DFT results

According to detailed balance with unit sticking on RPBE//rev-vdW-DF2, CFCOH/Ru(0001) (remark: the same calculation in rev-vdW-DF2 missed its lab check on binding energies) has a log10 of the desorption rate constant in s⁻¹ (200 °C) of -18.9, a log10 of the desorption rate constant in s⁻¹ (300 °C) of -12.5 and a log10 of the desorption rate constant in s⁻¹ (400 °C) of -7.9.